DFT results

With r2SCAN+U, we obtain for copper metaphosphate (C2/c) a largest local spin moment inside an integration sphere of 0.80 μB.